DFT results

According to r²SCAN+D3(BJ)-ATM, the (112̄0) ordered CuAl₀.₅Ga₀.₅O₂ surface (P3̄m1, #164) (7.4 Å film) has an ionisation energy of 4.67 eV.
According to rVV10, a 2D sheet of V₂MoO₈ (Cm, #8) (2 layers) (remark: doubtful) has an ionisation energy of 8.59 eV.
According to PBE+D3, the (110) rock-salt lithium chloride surface (3.6 Å film) has an ionisation energy of 7.17 eV.
At the DFT-PBE level, the (110) Pb₇S₆Se surface (C2/m, #12) (8.3 Å film) shows an ionisation energy of 4.74 eV.
At the SCAN level, a (001) film of GeO2 (about 7 Å thick, with Si for the outermost Ge) shows an ionisation energy of 7.98 eV.
At the WC level, a 2D sheet of Hf₂ZrS₆ shows an ionisation energy of 6.38 eV.
At the DFT-PBEsol level, the (112̄0) K₂PtC₂ surface (P3̄m1, #164) (5.1 Å film) shows an ionisation energy of 1.36 eV.
At the RPBE+D3 level, the (110) surface of 3C-SiC (F-43m) (14.0 Å film, hydrogen-capped) shows an ionisation energy of 4.99 eV.
At the r²SCAN+D3(BJ) level, the (100) KLaHf₂O₆ surface (I4̄2m, #121) (5.7 Å film) shows an ionisation energy of 5.50 eV.
According to HSE06@PBE, the (110) tetragonal germanium disulfide surface (I4̄2d, #122) (11.8 Å film) has an ionisation energy of 7.40 eV.
According to HSEsol, the (110) ordered Sc₀.₅Al₀.₅N surface (P4/mmm, #123) (4.3 Å film) has an ionisation energy of 4.27 eV.
At the HSE06@PBE level, a sheet of 2H-WTe2 (P63/mmc) (1 layer) shows an ionisation energy of 4.83 eV.
At the DFT (r2SCAN) level, the (0001) surface of akimotoite (MgSiO3) (R-3) (9.1 Å film) shows an ionisation energy of 5.20 eV.
At the HSE06@PBE level, neutral antisite W on the S sublattice (WS) in a sheet of tungsten disulfide (36-atom cell) (remark: doubtful) shows an ionisation energy of 5.27 eV.
According to HSE06+D3(BJ), the (110) surface of CdO (F-43m) (9.0 Å film) has an ionisation energy of 6.49 eV.
According to DFT (LDA), the (100) GeSc₂SeTe₃ surface (Imm2, #44) (11.6 Å film) has an ionisation energy of 5.13 eV.
At the DFT (LDA) level, the (110) ordered In₀.₅Al₀.₅N surface (I4̄2d, #122) (6.6 Å film) shows an ionisation energy of 5.53 eV.
According to DFT-PBEsol, the (100) Li₂Sr₂CTe surface (Pmn2₁, #31) (8.2 Å film) has an ionisation energy of 2.51 eV.
At the HSE06@PBE level, the (010) surface of GaAlAs2 (Cm) (10.0 Å film) shows an ionisation energy of 5.66 eV.
At the DFT-PBEsol level, the (112̄0) Sc₂OSeTe surface (R3m, #160) (3.7 Å film) shows an ionisation energy of 5.62 eV.
According to DFT (r2SCAN), the (100) ordered Ga₀.₈Al₀.₂P₀.₂As₀.₈ surface (Imm2, #44) (4.0 Å film) has an ionisation energy of 5.63 eV.
According to r²SCAN+D4, the (112̄0) Ga₂NAs surface (P3m1, #156) (7.1 Å film) has an ionisation energy of 5.18 eV.
At the rSCAN level, a (100)-oriented film of gallium oxide (about 12 Å thick) shows an ionisation energy of 7.45 eV.
According to DFT-PBEsol, a (100)-oriented film of Al₃P₂As (about 8 Å thick ({110} on the underlying cubic axes), with N for the outermost As) has an ionisation energy of 5.30 eV.